HfMgSb(001) slab in P4/nmm, #129, 14.7 Å film by r2SCAN meta-GGA -> surface energy per unit area 0.60 J/m2
Co2Mo3RuSi3(11-20) slab in P3m1, #156, 3.9 Å film by HSEsol (remark: doubtful: it includes the strain energy of another functional's geometry) -> surface energy per unit area 2.38 J/m2